Simulation summary

[DFT-HSE06] trigonal Ga2 Pt3 [P-3m1]: density of states within about 0.2 eV of the Fermi level = 0.332 states/eV per atom
[vdW-DF3-opt2] tetragonal Ag1 Cu5 P1 [P4/mmm]: density of states within about 0.2 eV of the Fermi level = 0.338 states/eV per atom
[DFT-PBEsol] orthorhombic As2 Bi3 Ga3 In2 [Imm2], on the lattice of In2Ga3As2Sb3: density of states within about 0.2 eV of the Fermi level = 0.092 states/eV per atom
[DFT-r2SCAN] AuGeSb [F-43m], +2% uniaxial strain along [110]: density of states within about 0.2 eV of the Fermi level = 0.255 states/eV per atom, mean Fermi velocity = 7.618 10⁵ m/s, energy relative to the unstrained cell = 0.933 meV/atom, uniaxial stress, positive in tension = 0.731 GPa